Computed values

compound & symmetry & functional & doping-limit window width [eV] \\
\hline
KZnP & P6$_3$/mmc & derived from HSE06, and from the study of doping limits (r²SCAN, against HSE06's band edges) & 2.82 \\